TiVAs(100) surface [P4/nmm], 8.9 Å film by PBEsol+DMFT => largest lasting moment of a d shell in the paramagnet 0.717 μB, largest instantaneous moment of a d shell 2.095 μB, mass enhancement of the quasiparticles 1.373
AgMnInTe3 [P1], Se substituting for Te (next to 1 Ag, 1 In and 2 Mn), 1 in 18 by PBEsol+DMFT => largest lasting moment of a d shell in the paramagnet 4.804 μB, largest instantaneous moment of a d shell 4.825 μB
Mg$_6$Sc$_{11}$MnSi$_{12}$ [Amm2] by PBEsol+DMFT => largest lasting moment of a d shell in the paramagnet 3.470 μB, largest instantaneous moment of a d shell 3.631 μB
TiCoNiZn [I-4m2] by PBEsol+DMFT => largest lasting moment of a d shell in the paramagnet 0.201 μB, largest instantaneous moment of a d shell 1.637 μB, mass enhancement of the quasiparticles 1.335
NbPd [P4/mmm] by PBEsol+DMFT => largest lasting moment of a d shell in the paramagnet 0.164 μB, largest instantaneous moment of a d shell 1.762 μB, mass enhancement of the quasiparticles 1.135
Cr$_{16}$CoNi [C2/m] by PBEsol+DMFT => largest lasting moment of a d shell in the paramagnet 0.792 μB, largest instantaneous moment of a d shell 1.997 μB, mass enhancement of the quasiparticles 1.531
ZrNiSi(001) surface [I4/mmm], 6.5 Å film by PBEsol+DMFT => largest lasting moment of a d shell in the paramagnet 0.164 μB, largest instantaneous moment of a d shell 1.019 μB, mass enhancement of the quasiparticles 1.175
La$_3$CrO [Pm-3m] by PBEsol+DMFT => largest lasting moment of a d shell in the paramagnet 4.721 μB, largest instantaneous moment of a d shell 4.757 μB
Hf$_2$CrB$_6$ [P-31m] by PBEsol+DMFT => largest lasting moment of a d shell in the paramagnet 1.495 μB, largest instantaneous moment of a d shell 2.395 μB
Nb$_2$Mo$_3$N$_5$ [P-6m2] by PBEsol+DMFT => largest lasting moment of a d shell in the paramagnet 0.121 μB, largest instantaneous moment of a d shell 1.690 μB
Ir$_2$Co [C2/m], Mn$_{Co}$ defect, 25% Mn by PBEsol+DMFT => largest lasting moment of a d shell in the paramagnet 1.841 μB, largest instantaneous moment of a d shell 2.661 μB
TiPtSi$_2$ [Pmn2$_1$] by PBEsol+DMFT => largest lasting moment of a d shell in the paramagnet 0.114 μB, largest instantaneous moment of a d shell 1.647 μB, mass enhancement of the quasiparticles 1.104